Calculated properties

Crystal  Space group  System  lab value  Theory  Remark  Result
Ti2Fe2Rh2GaAl  P-4m2  neutral Ti-on-Fe antisite, 32-atom cell  -  DFT (LDA)  doubtful: the moment doesn't fit the electron count, so bands are partly filled on this k-mesh  total spin magnetic moment of the cell 2.222 μB; maximum site-projected spin moment 0.818 μB
C49-titanium disilicide  -  (110) surface plane, film thickness 17.0 Å  TiSi2 (Fddd): work function 3.95 eV  HSE12s  -  work function φ 3.30 eV